First-principles data

zinc-blende aluminum nitride, neutral Al on the N site, supercell size: 32 atoms; PBE; mean outward shift of the defect site's first shell of neighbours 0.400 Å; largest shift of a host atom 0.400 Å
ordered WS$_{0.5}$Se$_{1.5}$ (P3m1), W-site vanadium (next to 3 S and 3 Se), substituted fraction x = 1/8; PET-OMat-S (machine-learned potential) (remark: doubtful: it includes the strain energy of another functional's geometry); substitution energy -0.50 eV
InS (P63/mmc), sheet, 4 layers; PET-OMAD-S+D3(BJ) (machine-learned potential); cleavage energy 0.48 J/m²
PdInSn (P3m1), (11$\bar{2}$0) surface plane, 6.8 Å thick layer; MACE-MPA-0 (machine-learned potential); surface energy 0.54 J/m²
GaAlO3 (R3c), Ge substituting for Al, 1 in 8; PBEsol; lattice constant a 4.928 Å; lattice constant c 13.28 Å; mean distance from the doped site to its 6 nearest neighbours 2.023 Å; change in volume per atom 2.198 %
δ′-LiAl$_3$, (111) surface plane, 14.0 Å thick layer; PBE; work function 3.89 eV
antimony triselenide (Pnma), nanosheet, thickness 1 layer; r2SCAN+D3(BJ); electron affinity 4.29 eV; vs experiment: Sb2Se3 (Pnma): electron affinity 4.15 eV
TaNbWC$_3$ (Imm2), (010) surface plane, 8.9 Å thick layer; PET-MAD-S 1.6 (machine-learned potential); surface energy 1.21 J/m²
tetragonal WSi2 (I4/mmm), neutral O interstitial, 27-atom cell, Si-rich; LDA (remark: doubtful: it includes the strain energy of another functional's geometry); formation energy 0.63 eV
titanium monosilicide, (010) slab, ~8 Å thick, outermost Ti replaced by Ta; PBE; mean distance to the nearest neighbour 2.642 Å; height between the outermost atoms 6.547 Å; distance from a replaced site to the nearest atom of the rest of the film 2.641 Å
cotunnite-type CaH2 (Pnma), (010) surface, 3.6 Å film; r²SCAN; electron affinity 1.65 eV
FeNi (Pm$\bar{3}$m); EAM (force field) (remark: doubtful: the cell and its end members may not have kept one structure); energy of mixing from Fe and Ni in the Im-3m structure -52.87 meV/atom
TaNbP2 (P-6m2); PBE; bulk modulus 194 GPa
boron nitride, nanosheet; RPBE; calculated band gap 4.66 eV
BaSn$_5$ (P6/mmm), (11$\bar{2}$0) surface plane, 5.3 Å thick layer; r²SCAN; mean distance to the nearest neighbour 3.086 Å; distance between the film's outermost nuclei 2.668 Å; shortest distance between two atoms 2.951 Å
ordered In$_{0.5}$Ga$_{0.5}$Se (Cm), nanosheet, 2L; PBE+D3(BJ) (remark: doubtful); electron affinity 4.44 eV